DFT results

We ran HSE on ZnCe<sub>2</sub>BaS<sub>5</sub> in I4/mcm, tetragonal and found that its clamped-ion dielectric permittivity ε(∞) is 6.10, its RI is 2.47, its birefringence Δn is 0.052, its normal-incidence reflectivity from ε<sub>∞</sub> is 0.179 and its electronic polarizability volume is 32.2 Å³ per formula unit.
When electrons in X2-Sc2SiO5 in C2/c is calculated with HSE06+SOC, the (S²σ/τ)_max at T = 300 K is 8.4 ×10¹⁰ W/(m K² s), the (S²σ/τ)_max at T = 600 K is 11 ×10¹⁰ W/(m K² s) and the (S²σ/τ)_max at T = 900 K is 13 ×10¹⁰ W/(m K² s).